First-principles data

Compound & Space group & lab value & Functional & Result \\
\hline
YMoN3 & Pmc21 & - & r2SCAN shifted to the HSE06 gap & n$_∞$ 2.92; electronic dielectric constant 8.55; index of refraction at 589 nm 3.19; long-wavelength Δn 0.348; birefringence at 589 nm 0.434; absorption threshold for vertical transitions at α = 1 μm⁻¹ 2.75 eV \\
MgCsSbCl$_6$ & P312, no. 149 & - & r2SCAN shifted to the HSE06 gap + spin-orbit coupling & n$_∞$ 1.80; electronic dielectric constant 3.24; index of refraction at 589 nm 1.86; long-wavelength Δn 0.028; birefringence at 589 nm 0.032; Abbe number 17 \\
Na6NiCl8 & Fm-3m & - & r2SCAN+U shifted to the HSE06 gap & n$_∞$ 1.60; electronic dielectric constant 2.58; index of refraction at 589 nm 1.62; Abbe number 44; absorption threshold for vertical transitions at α = 1 μm⁻¹ 4.82 eV; computed optical absorption onset relative to E$_g$ 0.18 eV \\
WMnF$_6$ & R$\bar{3}$, no. 148 & - & r2SCAN+U shifted to the HSE06 gap & n$_∞$ 1.58; electronic dielectric constant 2.50; index of refraction at 589 nm 1.61; long-wavelength Δn 0.017; birefringence at 589 nm 0.039; absorption threshold for vertical transitions at α = 1 μm⁻¹ 2.21 eV \\
ytterbium(II) borohydride & Fddd, no. 70 & - & r2SCAN shifted to the HSE06 gap + spin-orbit coupling & n$_∞$ 1.85; electronic dielectric constant 3.43; index of refraction at 589 nm 2.03; long-wavelength Δn 0.078; birefringence at 589 nm 0.146; absorption threshold for vertical transitions at α = 1 μm⁻¹ 2.30 eV \\
C$_{10}$H$_{12}$BrNO$_3$S & P2$_1$, no. 4 & - & r2SCAN+rVV10 shifted to the HSE06 gap & n$_∞$ 1.72; electronic dielectric constant 2.95; index of refraction at 589 nm 1.75; long-wavelength Δn 0.199; birefringence at 589 nm 0.230; Abbe number 30 \\
NaCaLaH6 & P3 & - & r2SCAN shifted to the HSE06 gap & n$_∞$ 2.00; electronic dielectric constant 3.99; index of refraction at 589 nm 2.07; long-wavelength Δn 0.021; birefringence at 589 nm 0.013; Abbe number 18 \\
ordered AgIn$_{0.5}$Ga$_{0.5}$Se$_2$ & I$\bar{4}$, no. 82 & - & r2SCAN+rVV10 shifted to the HSE06 gap & n$_∞$ 2.72; electronic dielectric constant 7.38; index of refraction at 589 nm 2.94; long-wavelength Δn 0.023; birefringence at 589 nm 0.113; absorption threshold for vertical transitions at α = 1 μm⁻¹ 1.32 eV \\
CeRbTeSe & R3m, no. 160 & - & r2SCAN+rVV10 shifted to the HSE06 gap & n$_∞$ 2.21; electronic dielectric constant 4.87; index of refraction at 589 nm 2.33; long-wavelength Δn 0.113; birefringence at 589 nm 0.151; absorption threshold for vertical transitions at α = 1 μm⁻¹ 2.53 eV \\
Al$_2$AgKCl$_8$ & R$\bar{3}$, no. 148 & - & r2SCAN+rVV10 shifted to the HSE06 gap & n$_∞$ 1.69; electronic dielectric constant 2.86; index of refraction at 589 nm 1.71; long-wavelength Δn 0.006; birefringence at 589 nm 0.006; Abbe number 49 \\
FeTe$_6$O$_{13}$ & P$\bar{1}$, no. 2 & - & r2SCAN+U shifted to the HSE06 gap & n$_∞$ 2.23; electronic dielectric constant 4.97; index of refraction at 589 nm 2.33; long-wavelength Δn 0.085; birefringence at 589 nm 0.113; absorption threshold for vertical transitions at α = 1 μm⁻¹ 2.60 eV \\
Cr$_2$Tl$_3$Cl$_9$ & P6$_3$/mmc, no. 194 & - & r2SCAN+U+rVV10 shifted to the HSE06 gap & n$_∞$ 2.04; electronic dielectric constant 4.17; index of refraction at 589 nm 2.11; long-wavelength Δn 0.025; birefringence at 589 nm 0.032; Abbe number 22 \\
LiAc2TaS6 & R-3 & - & r2SCAN shifted to the HSE06 gap & n$_∞$ 2.83; electronic dielectric constant 8.04; index of refraction at 589 nm 3.63; long-wavelength Δn 0.039; birefringence at 589 nm 0.543; absorption threshold for vertical transitions at α = 1 μm⁻¹ 1.92 eV \\
AgCO$_2$N$_6$ & P2/c, no. 13 & - & r2SCAN shifted to the HSE06 gap & n$_∞$ 1.88; electronic dielectric constant 3.53; index of refraction at 589 nm 1.94; long-wavelength Δn 0.252; birefringence at 589 nm 0.269; Abbe number 21 \\
NiAl2O4 & P4122 & NiAl2O4 (Fd-3m): refractive index = 1.875 (at 589 nm) & r2SCAN+U shifted to the HSE06 gap & n$_∞$ 1.79; electronic dielectric constant 3.19; index of refraction at 589 nm 1.81; long-wavelength Δn 0.001; birefringence at 589 nm 0.001; Abbe number 57 \\
NaLu(SeO4)2 & C2/m & - & r2SCAN shifted to the HSE06 gap & n$_∞$ 1.67; electronic dielectric constant 2.80; index of refraction at 589 nm 1.69; long-wavelength Δn 0.033; birefringence at 589 nm 0.034; Abbe number 53 \\
Sn2Se3S & Pm & - & r2SCAN+rVV10 shifted to the HSE06 gap & n$_∞$ 2.96; electronic dielectric constant 8.78; index of refraction at 589 nm 3.56; long-wavelength Δn 0.095; birefringence at 589 nm 0.212; absorption threshold for vertical transitions at α = 1 μm⁻¹ 1.94 eV \\
Sr$_2$GeI$_6$ & R$\bar{3}$m, no. 166 & - & r2SCAN+rVV10 shifted to the HSE06 gap & n$_∞$ 2.16; electronic dielectric constant 4.68; index of refraction at 589 nm 2.30; long-wavelength Δn 0.100; birefringence at 589 nm 0.139; absorption threshold for vertical transitions at α = 1 μm⁻¹ 3.07 eV \\
FeNiAgF$_6$ & P$\bar{3}$1c, no. 163 & - & r2SCAN+U shifted to the HSE06 gap & n$_∞$ 1.60; electronic dielectric constant 2.56; index of refraction at 589 nm 1.64; long-wavelength Δn 0.016; birefringence at 589 nm 0.011; Abbe number 16 \\
příbramite (copper antimony diselenide) & Pnma, no. 62 & - & r2SCAN+rVV10 shifted to the HSE06 gap & n$_∞$ 3.76; electronic dielectric constant 14.2; index of refraction at 589 nm 5.22; long-wavelength Δn 0.324; birefringence at 589 nm 0.850; absorption threshold for vertical transitions at α = 1 μm⁻¹ 1.33 eV \\
C$_{10}$H$_{12}$Cl$_2$N$_2$ & P2$_1$/c, no. 14 & - & r2SCAN+rVV10 shifted to the HSE06 gap & n$_∞$ 1.84; electronic dielectric constant 3.39; index of refraction at 589 nm 1.91; long-wavelength Δn 0.120; birefringence at 589 nm 0.147; Abbe number 15 \\
C$_{18}$H$_{14}$N$_2$O$_4$S & P$\bar{1}$, no. 2 & - & r2SCAN+rVV10 shifted to the HSE06 gap & n$_∞$ 1.83; electronic dielectric constant 3.35; index of refraction at 589 nm 1.89; long-wavelength Δn 0.499; birefringence at 589 nm 0.576; Abbe number 18 \\
SrBi3Fe3TiO12 & R3 & - & r2SCAN+U shifted to the HSE06 gap & n$_∞$ 2.38; electronic dielectric constant 5.64; index of refraction at 589 nm 2.49; long-wavelength Δn 0.084; birefringence at 589 nm 0.106; Abbe number 16 \\
TaTl$_3$S$_4$ & I$\bar{4}$3m, no. 217 & - & r2SCAN shifted to the HSE06 gap + spin-orbit coupling & n$_∞$ 2.63; electronic dielectric constant 6.92; index of refraction at 589 nm 2.87; Abbe number 8.0; absorption threshold for vertical transitions at α = 1 μm⁻¹ 2.95 eV; computed optical absorption onset relative to E$_g$ 0.29 eV \\